DFT results

We ran DD-PBE0 on HSE06 geometries on the Zn(Ga)–Zn(Ga) pair in gallium nitride (charge -1, spin 1/2, about Cs symmetry, nucleus: Ga with 4 N at 1.93 to 1.96 Å, 4.91 Å from the atom with the most spin, mean of 2 alike) and found that its quadrupole coupling eQVzz/h of ⁶⁹Ga is -5.45 MHz and its net spin on the atom (in its Voronoi cell) is 0.003 electrons.
When the Li(Ga)–Zr(Ga) pair in β-gallium(III) oxide in C2/m (charge +1, spin 1, on the Ga site with 4 O at a mean 1.84 Å and the Ga site with 6 O at a mean 2.00 Å, about C1 symmetry, nucleus: Ga with 4 O at 1.81 to 1.89 Å, 3.54 Å from the atom with the most spin) is calculated with HSE06 (remark: the sign means little, as η is near 1), the quadrupole coupling eQVzz/h of ⁶⁹Ga is -23.4 MHz and the field-gradient asymmetry η is 0.95.